DFT results

| Formula | Space group | Case | Functional | Result |
|---|---|---|---|---|
| CaZnPH | P6_3mc, #186 | - | DFT (r2SCAN) | orientationally averaged effective hole mass (harmonic average) 0.420 mₑ |
| Ca4Zn2N2BiSb | P4/mmm, #123 | +4.5% shear strain between [001] and [110] | DFT (LDA) | density of states within about 0.2 eV of the Fermi energy 0.117 states/eV per atom |
| Fe4ZnGa3 | R-3m, #166 | -2.4% uniaxial strain along [1-100], other dimensions held | DFT (PBEsol) | mean nearest-neighbor separation 2.419 angstrom; minimum first-shell distance around Ga 2.417 angstrom; distance from gallium to the furthest atom in its first coordination sphere 2.488 angstrom |
| Ti3SbO2 | P-3m1, #164 | - | HISS | density of states within about 0.2 eV of the Fermi energy 0.493 states/eV per atom |
| Hf5MoCo4 | P4/mmm, #123 | - | PBEsol+SOC | net magnetization 0.19 Bohr magnetons per atom |
| Sc6UO12 | R-3, #148 | - | r2SCANh | calculated lowest direct band-gap energy E_dir 3.370 eV |
| HfPtTe4 | P1, #1 | - | rev-vdW-DF2 | density of states within about 0.4 eV of the Fermi energy 0.308 states/eV per atom |
| IrNiSi | P4/nmm, #129 | - | BEEF-vdW | mean atomic volume 12.6 Å^3/atom |